crystal; case; theory; remark; result
perovskite BaTiO3 with 1 Ti for Ba and 1 Ba vacancy in 8 formula units; lowest arrangement found, stress-free, space group Pm; HSE06 on r²SCAN+rVV10 geometries; not checked against measurements; calculated energy band gap 3.25 eV
bare amorphous InGaZnO4; "surface In atom (bonded to 4 O, and to Cl of the adsorbate; 1.2 Å below the adsorbate-free surface's top heavy atom) beside intact adsorbed HfCl4, coverage 0.86 per nm²"; r²SCAN ΔSCF on r²SCAN+rVV10 geometries; "its lab check passed, but had no case like this; one small patch, and a learned potential made the glass; its calibration, in a metal, may not carry over"; In 3d5/2 core-level binding energy (CLBE, from the surface's pre-adsorption vacuum level, aligned to one measured peak) 450.68 eV
a-SiO₂ (4.1 OH/nm²); "reaction [C6H5N]H* + MoO2Cl2 → [C6H5N]MoO2Cl* + HCl at a full inhibitor layer of aniline (bound by aniline + OH* → C6H6N* + H2O; 3.4 per nm²), lateral cell area: 1.45 nm²"; r²SCAN+rVV10; "one patch of a glass that a learned potential made; the slab has a lower form"; "reacting H···Cl separation at the transition state 1.44 Å; reacting Mo···N separation at the transition state 2.11 Å; reacting N···H separation at the transition state 1.55 Å; reacting Mo···Cl separation at the transition state 2.80 Å"
initially bare NiAl(110), after adsorbing 13.0 S per nm²; reaction H2S(g) → S(surface) + H2(g), 0.92 nm² cell; r²SCAN+rVV10; "this method missed its lab check; a rebuilt layer, which a real surface needn't reach"; cumulative average reaction energy up to this coverage, starting from zero -1.16 eV
diamond cubic Si; carbon–chromium defect pair (C_{Si}–Crᵢ), q = 0, S = 2, approx. Cs point group; DD-PBE0 on HSE06 geometries; -; "spin population summed over all C atoms -0.03 electrons; spin population summed over all Cr atoms 3.41 electrons; spin population summed over all Si atoms 0.62 electrons"
gaseous ZrCl(OMe)3; name: chlorotrimethoxozirconium; ωB97X-D3(BJ); -; "r(Zr-Cl) 2.390 Å; distance between the central Zr atom and a coordinating O atom 1.911 Å; angle subtended at Zr by Cl and O 109 °; O-Zr-O bond angle 110 °"
gas-phase dissociative electron attachment e⁻ + ZrCl4(SMe2) → ZrCl3(SMe2) + Cl⁻; -; r²SCAN-D4//ωB97X-D3(BJ); not checked against measurements; thermochemical threshold at 0 K 1.18 eV
the reaction Ta(CH3)3Cl2(g) + 7 SiH4(g) → TaSi2(s) + 3 SiH3CH3(g) + 2 SiH3Cl(g) + 13/2 H2(g); -; ωB97M(2) with measured sublimation enthalpies and rev-vdW-DF2's formation energy of the solid; the same calculation in ωB97M-V missed its lab check; 298 K reaction enthalpy -3.47 eV
HF on O/Ru(0001) at an O precoverage of 11.8 atoms/nm²; simulation cell of 1.02 nm² in the surface plane; rev-vdW-DF2; -; d(F–H) in the adsorbate 0.94 Å
RuAl(110) with 4.0 F per nm² on its terrace; etch step *AlF + *F → AlF2(g) (the Al is an adatom, and takes F from the terrace), 1.00 nm² cell; RPBE//r²SCAN+rVV10; "not checked against measurements; a higher saddle may lie on the way; its electronic state is in doubt; r2SCAN+rVV10's magnetism here may be an artefact; the open-shell product is less sure"; overall energy barrier, desorption included (largest energy rise from any state to any later state) 2.60 eV
amorphous Si₃N₄ bearing 4.3 NH₂ groups and 4.3 NH groups per square nanometer; "surface N atom (bonded to H and Si, and to O of the adsorbate; 0.5 Å below the adsorbate-free surface's top heavy atom) beside reacted O2 (split into O (on N) and O (on Si)), at a coverage of 0.86/nm²"; r²SCAN+rVV10; "one small patch, and a learned potential made the glass; the surface is metastable, as it has a lower form; other products may be lower"; "interatomic distance between bonded N and H atoms 1.02 Å; interatomic distance between bonded N and Si atoms 1.76 Å; N–O(ads) bond length 1.32 Å"
gas-phase reaction Hf(OiPr)4 + H2O → Hf(OH)(OiPr)3 + iPrOH; -; transition-state theory on r²SCAN-D4//PBE0-D3(BJ); "not checked against measurements; the saddle lies below the separated products; the reactants first form a complex; the barrier from the reactants' complex may be much higher"; "log10(k′/s⁻¹), with k′ the pseudo-first-order rate constant at 100 Pa co-reactant and 200 °C 2.4; log10(k′/s⁻¹), with k′ the pseudo-first-order rate constant at 100 Pa co-reactant and 300 °C 2.0; log10(k′/s⁻¹), with k′ the pseudo-first-order rate constant at 100 Pa co-reactant and 400 °C 1.8"
the gas-phase dissociation HfCl4(NCMe) → HfCl4 + MeCN; NCMe: acetonitrile; r²SCAN-D4//ωB97X-D3(BJ); not checked against measurements; 0 K bond dissociation energy 0.73 eV
amorphous MoO₃ with 4.1 × 10¹⁴ OH/cm² (model of Mo native oxide); "reaction Ru(EtCp)2 → C14H17Ru* + H* (by C-H scission; Ru(EtCp)2 = bis(ethylcyclopentadienyl)ruthenium), 10 Pa gas pressure, 1.46 nm² cell"; transition-state theory on optB88-vdW//r²SCAN+rVV10; "r2SCAN+rVV10 missed its lab check on sticking probabilities; a lower path may exist; an electron probably moves on adsorption; its electronic state is in doubt; one patch of a glass that a learned potential made; the adsorbed molecule is an ion; with estimated vibrations"; log10 k_fwd (k_fwd in s⁻¹, adsorbed reactant) at 250 °C -2.2
interstitial N₂ in an amorphous In–Ga–Zn oxide with atomic ratio In:Ga:Zn = 5:1:6; at the edge of a void, where it stays intact as N₂ at net charge 0, one N attached to Zn at 2.43 Å and the other with no metal neighbor, electron chemical potential at the CBM, N₂ gas reservoir; HSE06 (relaxed in HSE06); "a learned potential made the glass; not checked against measurements; without dispersion; one site in one model"; defect formation energy, q = 0 0.90 eV
bilayer of α-In2Se3-type Ga2S3 (fourfold side down) midway between AbBcA BcCaB and AbBcA CaAbC stacking; stacking notation starts at the bottom, capitals mark anions; DFT (LDA); not checked against measurements; "energy relative to AbBcA BcCaB stacking 16.64 meV per unit cell; van der Waals gap (distance between facing atomic planes) 3.130 Å; out-of-plane potential difference (top minus bottom, in vacuum) -2949.6 mV"